Computed values

| Crystal | Space group | System | Method | Remark | ΔE_sub [eV] |
|---|---|---|---|---|---|
| orthorhombic La7Pt2Te2 (lanthanum platinum telluride) | Imm2 | Zr_La (3-fold site), 1 in 21 | r2SCAN | - | 1.61 |
| Rb3SbF6 | R3 | Sn substituting for Sb, 1 in 4 | PET-OMat-S (machine-learned potential) | - | 0.23 |
| tetragonal MnGaGe (manganese gallium germanide) | P4/nmm | Ni_Ge, 1 in 8 | r2SCAN | doubtful | -0.16 |
| tetragonal intermetallic Mg3ZrIr4 | P4/mmm | Ru_Ir, 1 in 16 | HSE06 | - | 1.12 |
| tetragonal PbSe2 (lead selenide) | I4/mcm | Na_Pb, 1 in 8 | r²SCAN-L | - | -0.81 |
| monoclinic HfTaVSi6 (hafnium tantalum vanadium silicide) | P2 | Ga_Si (next to 1 Hf, 5 Si, 1 Ta and 3 V), 1 in 24 | WC | doubtful: it includes the strain energy of another functional's geometry | 0.54 |
| stannite SnHgCu2Te4 | - | W_Sn, 1 in 4 | r2SCAN | - | 2.33 |
| triclinic Ga2MnS3Te | P1 | Ti_Ga (site 1 of 2), 1 in 10 | MACE-MPA-0+D3(BJ) (machine-learned potential) | - | -0.77 |
| rhombohedral intermetallic Ga2Al3 | R-3m | Zn_Al (next to 6 Al and 6 Ga), 1 in 21 | PET-OMat-S (machine-learned potential) | - | 0.11 |
| β-As2Te3 | - | Cd_As, 1 in 14 | r²SCAN+D4 | doubtful: it includes the strain energy of another functional's geometry | -0.71 |
| Ta2NbWC3 | R3m | Ti substituting for Nb, 1 in 4 | PBEsol | - | -0.71 |
| tetragonal ZrTi2Nb2N5 (zirconium titanium niobium nitride) | I4mm | As_N (next to 5 Ti and 1 Zr), 1 in 25 | HSE06 | doubtful: it includes the strain energy of another functional's geometry | 3.60 |
| B2 AlCo | Pm-3m | vanadium at the cobalt position, 1 in 16 | SOGGA | doubtful: it includes the strain energy of another functional's geometry | 1.76 |
| Ge3Si | Pmm2 | As substituting for Ge (next to 4 Ge), 1 in 24 | PBEsol | - | 0.44 |
| monoclinic intermetallic Ba11Sr3 | C2/m | Ca_Sr (12-fold site), 1 in 6 | r2SCAN | - | 0.02 |
| triclinic GaB5P6 | P1 | Hg_B (site 3 of 5), 1 in 10 | PET-MAD-S 1.6 (machine-learned potential) | - | 3.49 |
| rhombohedral Ti2Ru3Sb2 (titanium ruthenium antimonide) | R3m | Bi_Sb (11-fold site), 1 in 14 | HSE06 | doubtful: it includes the strain energy of another functional's geometry | 1.16 |
| orthorhombic Ga5InP4As2 | C222 | S_As, 1 in 4 | r²SCAN+D3(BJ)-ATM | - | 0.47 |
| tetragonal intermetallic VRh6Ga | P4/mmm | Ni_Rh (next to 8 Rh and 4 V), 1 in 24 | AM05 | doubtful: it includes the strain energy of another functional's geometry | 0.10 |
| hexagonal intermetallic Co2Al5 | P6_3/mmc | Ti_Al (next to 6 Al and 6 Co), 1 in 20 | HSE06 | - | 0.20 |
| WVS4 | P-3m1 | Cr substituting for V, 1 in 6 | PBEsol | doubtful: it includes the strain energy of another functional's geometry | 0.86 |
| orthorhombic Ga2Al3N5 (gallium aluminum nitride) | Imm2 | Sn_Al (site 2 of 2), 1 in 15 | optB86b-vdW | doubtful: it includes the strain energy of another functional's geometry | 5.19 |
| CdO | P3m1 | Al substituting for Cd (site 2 of 6), 1 in 24 | r2SCAN | - | -4.85 |
| tetragonal Y4P3Se | I4/mmm | Bi_Y (next to 5 P and 1 Se), 1 in 16 | PET-OMat-S (machine-learned potential) | - | 4.24 |